Calculated properties

According to DFT (r2SCAN), germanium incorporated on the arsenic sublattice (site 1 of 4) in triclinic Ga<sub>7</sub>BAs<sub>4</sub>Sb<sub>4</sub> (P1, #1) (substituted fraction x = 1/8) has a calculated gap between filled and empty levels of 0.000 eV.
According to hybrid DFT (HSE06), the hcp Ag(10-11) surface (4.4 Å slab) has a density of states within about 0.2 eV of the Fermi level of 0.279 states/eV per atom.
According to DFT (LDA), the (010) surface of MgVO3 (Cmcm) (20.3 Å film) has a net magnetic moment of 0.20 μB per atom.
According to DFT (LDA), Sn substituting for As in In6P5As (Pm) (1 in 4) (remark: doubtful: it includes the strain energy of another functional's geometry) has a substitution energy of 1.54 eV.
As measured, bulk LaZnPO (P4/nmm) has a band gap of 1.5 eV (approximate). According to DFT (r2SCAN), the (100) surface of LaZnPO (P4/nmm) (10.0 Å film) has a calculated smallest direct gap of 1.439 eV.
At the BEEF-vdW level, a slab model of the (001) surface of Ni<sub>2</sub>Al<sub>5</sub> (approx. thickness 10 Å, Ga instead of the outermost Al) shows a work function of 4.71 eV.
According to mBEEF, the monoclinic RhBi<sub>2</sub>(001) surface (P2<sub>1</sub>/c, #14) (12.3 Å slab) has a work function of 4.42 eV.
At the DFT (r2SCAN) level, orthorhombic Ca<sub>2</sub>Co<sub>2</sub>GeN (Immm, #71) shows a calculated band gap of 0.00 eV.